{"formula": "gaseous TaCl3(OiPr)", "case": "name: trichloro(isopropoxo)tantalum", "xc": "ωB97M-V//ωB97X-D3(BJ)", "remark": "not checked against measurements; spin-contaminated", "adiabatic electron affinity [eV]": 1.58, "anion vertical detachment energy [eV]": 2.44}
{"formula": "gaseous Si2F6", "case": "name: hexafluorodisilane", "xc": "PBE0-D3(BJ)//ωB97X-D3(BJ)", "remark": "this method's mean absolute error is over its lab check's limit", "adiabatic electron affinity [eV]": 0.71}
{"formula": "gaseous O2CH", "case": "name: the neutral radical of the formato ligand", "xc": "ωB97M-V//ωB97X-D3(BJ)", "adiabatic electron affinity [eV]": 3.50}
{"formula": "gaseous BMe(NEtMe)", "case": "name: (ethylmethylamido)(methyl)boron", "xc": "B2GP-PLYP-D3(BJ)//ωB97X-D3(BJ)", "remark": "not checked against measurements; more diffuse functions might bind the anion more; the ion is at best metastable", "adiabatic electron affinity [eV]": -0.19, "anion vertical detachment energy [eV]": 0.03}